LuIrSn (P-62m), r²SCAN geometry by HSE06 + Boltzmann transport with a constant relaxation time (remark: the same calculation in r2SCAN missed its lab check on Hall coefficients for a constant mean free path; a component's sign depends on the scattering that is assumed; so anisotropic that a polycrystal's value can lie far from the mean) => ordinary weak-field Hall coefficient at 295 K (negative if electron-like) (field along a) 0.958 ×10⁻¹⁰ m³/C, ordinary weak-field Hall coefficient at 295 K (negative if electron-like) (field along c) 15.3 ×10⁻¹⁰ m³/C, ordinary weak-field Hall coefficient at 295 K (negative if electron-like) (averaged over directions) 5.74 ×10⁻¹⁰ m³/C
subsurface interstitial H under the Si-terminated tetragonal WSi2(112) surface, 1.2 H atoms/nm², most stable site up to 2.15 Å deep by BEEF-vdW on rescaled rev-vdW-DF2 geometries (remark: the same calculation in rev-vdW-DF2 missed its lab check on pure metals) => absorption energy (H taken from gaseous ½ H2, negative if exothermic) 0.87 eV, energy relative to H on the surface 1.45 eV
Ni(CH2CHCH2)2 adsorbed on Ni/Si-terminated NiSi(111) by rev-vdW-DF2 => zero-point energy change on adsorption 0.03 eV, net Bader charge on the adsorbate -1.17 e, work function change on adsorption (one adsorbate per 1.16 nm²) -0.84 eV, highest harmonic wavenumber of the adsorbate 3107 cm-1
gas-phase dissociation Ir(allyl)(CO)3⁺ → Ir(CO)3 + allyl⁺ by ωB97M-V//ωB97X-D3(BJ) (remark: not checked against measurements) => dissociation energy at 0 K 3.45 eV
an isolated pair of neutral Ru and Hg atoms, lowest electronic state found, head-on collision, by centre-of-mass energy by scalar-relativistic r²SCAN (remark: not checked against measurements) => distance of closest approach (at 1 eV) 2.208 Å, distance of closest approach (at 3 eV) 2.028 Å, distance of closest approach (at 10 eV) 1.783 Å, distance of closest approach (at 30 eV) 1.529 Å, distance of closest approach (at 100 eV) 1.235 Å, distance of closest approach (at 300 eV) 0.983 Å
amorphous In-Ga-Zn oxide (In:Ga:Zn = 3:1:2), O atom (bonded to 2 In and 1 Zn; 3.77 Å from the defect) at interstitial H (charge -1; as H on metal; nearest metals Zn at 1.7 Å, Ga at 1.8 Å, In at 2.6 Å, Ga at 3.2 Å and Zn at 3.2 Å) by r²SCAN (remark: not checked against measurements; a learned potential made the glass; usually not the lowest form at this charge; without the cell's charged background, about 0.2 eV higher per unit of positive charge; with the core hole its sign may differ) => initial-state O 1s binding-energy shift (relative to its element's mean in the defect-free film) -0.28 eV, initial-state O 1s binding-energy shift (relative to the same atom without the defect) -0.31 eV
InAl7N8 (Cm), B on N's site, an ordered alloy, on the 2a site with 4 Al neighbours at a mean 1.94 Å, with chemical potentials relative to the elements of -2.55 eV for B and -0.2 eV for N by r²SCAN with HSE06 band edges (remark: an unsure finite-size correction; not checked against measurements) => formation energy with Fermi level at valence band top (charge +4) 3.21 eV, formation energy with Fermi level at valence band top (charge +3) 4.52 eV
the Σ25 (430)[001] symmetric tilt grain boundary in fluorite CoSi2 by r²SCAN (remark: not checked against measurements; a lower structure may exist; may depend on the cell's size) => grain boundary energy 0.959 J/m², excess volume per area -0.07 Å